Calculated properties

| Formula | System | Functional | Remark | Reaction energy E_rxn, non-interacting separate adsorbates [eV] |
|---|---|---|---|---|
| CCHCHCHCCHCHC(a) → CCHCHCHC(a) + CHCHC(a) on nitrogen-precovered rhodium (111) at 4.0 N nm⁻² | surface cell area 1.01 nm² | r2SCAN+rVV10//rev-vdW-DF2 | not checked against measurements; the layer rearranges into a higher form than its reference, and a lower one may exist; the slab's lower magnetic state isn't used | 0.26 |